Compound  System  Theory  Remark  Mean N-Ni ICOHP for added N bonded to 5 Ni [eV]  Mean nitrogen–nickel bond order (ICOBI) for added nitrogen bound to 5 Ni
initially clean Ni(100) after adsorption of 1.0 N atoms per nm²  0.96 nm² surface cell  r2SCAN+rVV10  from a provisional projection; its electronic state is in doubt  -2.94  0.41